First-principles data

Within r²SCAN+SOC, Mo5B2Si (T2) (-1.2% isotropic strain within the (001) plane) is found to have a DOS within ~0.4 eV of E_F of 0.572 states/eV per atom.
ordered In1.5Al0.5O3 (#146) (-1.2% isotropic strain within the (0001) plane) was studied in GGA-PBEsol, where its V/N equals 11 Å^3/atom.